crystal & space group & method & remark & ΔH$_f$ [eV atom⁻¹] \\
\hline
Mg$_2$Zn$_3$S$_2$O$_3$ & No. 1 & HSE06 hybrid DFT & - & -1.6 \\
SrAuBiSe$_3$ & No. 11 & GGA-PBEsol & - & -0.8 \\
SrAl$_2$TiO$_6$ & No. 15 & DFT-LDA & doubtful: it includes the strain energy of another functional's geometry & -3.3 \\
NbW & Amm2 & r2SCAN meta-GGA & - & 0.0 \\
TiGe & No. 63 & GGA-PBEsol & - & -0.7 \\
ZrNbSn2Se8 & Pm & MACE-MPA-0 (machine-learned potential) & doubtful: it includes the strain energy of another functional's geometry & -0.7 \\
VGeO$_4$ & No. 109 & HSE06 hybrid DFT & - & -2.2 \\
Ta$_2$Fe$_3$Co & No. 194 & MACE-MPA-0 (machine-learned potential) & - & -0.2 \\